[r²SCAN] K2SrCu (Cmcm, No. 63): density = 1.87 g/cm³, cohesive energy = 1.83 eV/atom, states at Fermi level = 0.592 per eV per atom
[PBEsol, harmonic] CsHoZnTe3 (Cmcm): mean force constant of Cs by PBEsol = 22 N/m
[phonons alone in PBEsol, at 300 K] NaCa3Cd4 (P4/mmm, No. 123): mean free path of electrons at 300 K = 5.9 nm
[r²SCAN] BaNbO3F (Cmc21, No. 36): density = 5.42 g/cm³, energy above competing phases = 17 meV/atom, cohesive energy = 6.35 eV/atom
[HSE] KZnP3O9 (P-6c2): calculated least direct gap = 6.91 eV
[r²SCAN+rVV10] Tl2(C3H6)(B12H12) (P1, No. 1): magnetic moment = 0.00 μB per atom
[PBE0] LiAlF4 (F-43m, No. 216): calculated band gap = 10.03 eV
[r²SCAN+rVV10] SrPdAs2 (Pmmm, No. 47): magnetic moment = 0.00 μB per atom
[r²SCAN] beta-Li3PS4: density = 1.84 g/cm³, energy above competing phases = 21 meV/atom, cohesive energy = 3.55 eV/atom
[HSE] KFeSe2 (C2/m, No. 12): calculated least direct gap = 2.26 eV
[r²SCAN+rVV10] ZnGaSiAs3 (Cm): mean mass of the heavier carrier = 0.27 mₑ
[r²SCAN] Ca2RhBN2 (P4/mmm, No. 123): formation energy = -0.97 eV per atom